First-principles data

H-passivated Si(110) slab, one H per top Si atom, with 3.2 HF per square nanometre adsorbed on it, removal of one surface atom as SiF4(g), 1.25 nm² slab cell
functional: r2SCAN+rVV10
remark: not checked against measurements; a rebuilt layer, which a real surface needn't reach; an upper bound
removal energy at the easiest site found, with any ligands taken from the surface: 1.18 eV